DFT results

DFT-r2SCAN predicts that orthorhombic Fr2ZnSe2 (Ibam) has a lattice constant a of 7.605 Å, a cell parameter along the b axis of 14.74 Å and a lattice parameter c of 6.732 Å. DFT-r2SCAN gives HfZr2Ag (P4/mmm) a lattice constant a of 3.179 Å, a lattice parameter c of 8.459 Å, a ρ of 9.104 g/cm3, a mean nearest-neighbour distance of 3.063 Å and a closest atom–atom distance of 3.039 Å. DFT-r2SCAN predicts that the Mg_Mn defect in tetragonal dimanganese boride (I4/mcm) (1 out of 16) (remark: doubtful) has a lattice constant a of 5.129 Å, a lattice parameter c of 4.246 Å, an average distance from the dopant site to its 15 nearest neighbors of 2.547 Å and a relative variation of the volume per atom of 8.831 %. r²SCAN+D3(BJ) gives trigonal ordered InTe0.125S0.25Se0.625 (P3m1) a lattice constant a of 4.024 Å and a lattice parameter c of 33.76 Å. DFT-PBEsol gives a thin (001)-oriented layer of TaMoB (film thickness ~8 Å, plane indexed on the ordered lattice) a lattice constant a of 3.233 Å, a cell parameter along the b axis of 14.83 Å, a mean nearest-neighbour distance of 2.204 Å and a separation of the outermost nuclei along the surface normal of 6.146 Å. DFT-r2SCAN predicts that the La_Y defect in hexagonal Y2CuGeBi (P63/mmc) (1 out of 12) has a lattice constant a of 4.282 Å, a lattice parameter c of 15.20 Å, an average distance from the dopant site to its 9 nearest neighbors of 3.186 Å and a relative variation of the volume per atom of 1.323 %. DFT-r2SCAN gives tetragonal Ba2AgO4 (I4/mmm) a lattice constant a of 4.164 Å, a lattice parameter c of 13.05 Å, a ρ of 6.553 g/cm3, a mean nearest-neighbour distance of 2.222 Å and a closest atom–atom distance of 2.047 Å. rVV10 gives the Re_Mn defect in triclinic MnI4 (P-1) (1 out of 6) a lattice constant a of 6.915 Å, a cell parameter along the b axis of 7.484 Å, a lattice parameter c of 7.494 Å, an average distance from the dopant site to its 6 nearest neighbors of 2.746 Å and a relative variation of the volume per atom of 0.553 %. DFT-HSE06 gives orthorhombic Ag2AlF5 (Immm) a lattice constant a of 3.688 Å, a cell parameter along the b axis of 5.698 Å, a lattice parameter c of 10.40 Å, a ρ of 5.130 g/cm3, a mean nearest-neighbour distance of 1.969 Å and a closest atom–atom distance of 1.798 Å. DFT-r2SCAN gives the Ge_In defect in orthorhombic Au2In (Cmc21) (1 out of 12) a lattice constant a of 3.877 Å, a cell parameter along the b axis of 9.672 Å, a lattice parameter c of 6.365 Å, an average distance from the dopant site to its 8 nearest neighbors of 2.850 Å and a relative variation of the volume per atom of 1.360 %. DFT-r2SCAN gives monoclinic Sn6GeSi5 (Pm) a lattice constant a of 7.387 Å, a cell parameter along the b axis of 4.253 Å and a lattice parameter c of 10.45 Å. DFT-r2SCAN predicts that tetragonal HfTi2Ge2 (P4/mbm) has a lattice constant a of 6.987 Å, a lattice parameter c of 3.459 Å, a ρ of 8.250 g/cm3, a mean nearest-neighbour distance of 2.632 Å and a closest atom–atom distance of 2.577 Å. DFT-PBEsol predicts that the S_Se defect in tetragonal AgCu2MnSe4 (I-42m) (x_S = 6.25%) has a lattice constant a of 5.591 Å, a lattice parameter c of 10.68 Å, an average distance from the dopant site to its 4 nearest neighbors of 2.266 Å and a relative variation of the volume per atom of -0.971 %. DFT-r2SCAN gives the Ru_Fe defect in tetragonal FeRh2Pt9 (P4/mmm) (1 out of 4) a lattice constant a of 3.910 Å, a lattice parameter c of 11.69 Å, an average distance from the dopant site to its 12 nearest neighbors of 2.756 Å and a relative variation of the volume per atom of 0.338 %. DFT-r2SCAN gives the Ge_C defect in orthorhombic potassium silver carbonate (Pcca) (x_Ge = 12.5%) a lattice constant a of 5.712 Å, a cell parameter along the b axis of 10.44 Å, a lattice parameter c of 5.920 Å, an average distance from the dopant site to its 3 nearest neighbors of 1.714 Å and a relative variation of the volume per atom of 2.474 %. DFT-r2SCAN gives the Si_P defect (next to 3 Al and 1 In) in rhombohedral ordered In0.125Al0.875P0.25As0.75 (R3m) (1 out of 6) a lattice constant a of 4.025 Å, a lattice parameter c of 78.77 Å, an average distance from the dopant site to its 4 nearest neighbors of 2.479 Å and a relative variation of the volume per atom of 0.480 %. In experiments on Rb2CrF6 (Fm-3m), a = 8.51 Å (cubic). DFT-r2SCAN predicts that cubic Rb2CrF6 (Fm-3m) has a lattice constant a of 8.481 Å. DFT-r2SCAN predicts that Zr substituting for Ru in Ba2LaRuO6 (P-1) (1 in 4) (remark: not the ground state) has a lattice constant a of 6.055 Å, a cell parameter along the b axis of 6.081 Å, a lattice parameter c of 6.058 Å, an average distance from the dopant site to its 6 nearest neighbors of 2.101 Å and a relative variation of the volume per atom of 1.617 %. DFT-r2SCAN gives monoclinic Cu3GaAl2Se6 (C2) a lattice constant a of 7.920 Å, a cell parameter along the b axis of 11.06 Å, a lattice parameter c of 12.52 Å and a β (conventional cell) of 108.4 degrees. DFT-r2SCAN predicts that orthorhombic Ca4AuSnN2 (Amm2) has a lattice constant a of 4.935 Å, a cell parameter along the b axis of 3.544 Å, a lattice parameter c of 19.18 Å, a ρ of 4.988 g/cm3, a mean nearest-neighbour distance of 2.477 Å and a closest atom–atom distance of 2.379 Å. DFT-r2SCAN predicts that triclinic Re3P4 (P-1) has a lattice constant a of 3.032 Å, a cell parameter along the b axis of 6.039 Å and a lattice parameter c of 6.279 Å. Experimentally, AuIn2 (Fm-3m) has a = 6.51 Å (CaF2 type). DFT-r2SCAN predicts that fluorite-type AuIn2 has a lattice constant a of 6.565 Å. DFT-r2SCAN predicts that tetragonal Au2Cu3 (I4/mmm) has a lattice constant a of 3.104 Å, a lattice parameter c of 14.47 Å, a ρ of 13.92 g/cm3, a mean nearest-neighbour distance of 2.601 Å and a closest atom–atom distance of 2.514 Å. DFT-r2SCAN predicts that S substituting for O (5-fold site) in KNbO3 (Amm2) (8.33% S) (remark: doubtful: the cells may differ in a second way, such as a distortion that only some of them made, so their differences needn't come from the stated change) has a lattice constant a of 4.513 Å, a cell parameter along the b axis of 5.605 Å, a lattice parameter c of 5.610 Å, an average distance from the dopant site to its 2 nearest neighbors of 2.461 Å and a relative variation of the volume per atom of 9.032 %. DFT-r2SCAN gives orthorhombic ordered HgS0.5Se0.25Te0.25 (Pmm2) a lattice constant a of 4.351 Å, a cell parameter along the b axis of 8.701 Å and a lattice parameter c of 6.152 Å. DFT-r2SCAN gives the W_Ga defect in cubic FeCo2Ga (Fm-3m) (1 out of 8) a lattice constant a of 5.702 Å, an average distance from the dopant site to its 8 nearest neighbors of 2.455 Å and a relative variation of the volume per atom of 1.626 %. DFT-r2SCAN gives Ni3Al (P63/mmc) a lattice constant a of 5.010 Å and a lattice parameter c of 4.040 Å. DFT-r2SCAN gives the N_O defect in cubic Sr2TiCrO6 (Fm-3m) (1 out of 24) a lattice constant a of 7.736 Å, an average distance from the dopant site to its 2 nearest neighbors of 1.904 Å and a relative variation of the volume per atom of 0.662 %. DFT-r2SCAN predicts that monoclinic In3Ga3P2Sb4 (Cm) has a lattice constant a of 14.48 Å, a cell parameter along the b axis of 4.325 Å and a lattice parameter c of 12.28 Å. DFT-r2SCAN predicts that tetragonal MgPt2 (I41/amd) has a lattice constant a of 3.918 Å and a lattice parameter c of 24.03 Å. DFT-PBEsol predicts that the Cu_Zn defect (site 3 of 3) in triclinic ordered AgCd0.5Zn1.5GaS4 (P1) (1 out of 6) has a lattice constant a of 6.378 Å, a cell parameter along the b axis of 6.616 Å, a lattice parameter c of 7.791 Å, an average distance from the dopant site to its 4 nearest neighbors of 2.256 Å and a relative variation of the volume per atom of -0.817 %. DFT-r2SCAN predicts that tetragonal Y2Pd5Ag (I4/mmm) has a lattice constant a of 5.902 Å and a lattice parameter c of 8.013 Å.